GGA-PBEsol gives the (11-20) surface of NiFe (space group P-6m2) (8.6 Å film) a mean distance to the nearest neighbour of 2.419 Å, a distance between the film's outermost nuclei of 7.361 Å and a shortest distance between two atoms of 2.404 Å.